Q: What does PET-OMat-S (machine-learned potential) give for BaGe3TeSe3 [Cm] (remark: doubtful: the cell and its end members may not have kept one structure)?
A: The formation energy referenced to the Pm phases of BaGe$_3$Se$_4$ and BaGe$_3$Te$_4$ is 32.81 meV atom⁻¹.